pyrochlore calcium pyroniobate, Cu dopant on a Nb site (CuNb), 1 of 8 replaced
functional: HSE
computed gap between filled and empty levels: 0.138 eV

Cu₂ZnSnO₄ (Pmm2), Mg dopant on a Cu site (MgCu) (site 1 of 2), 1 of 8 replaced
functional: r²SCAN+D3(BJ)
mean distance from the doped site to its 4 nearest neighbours: 2.000 Å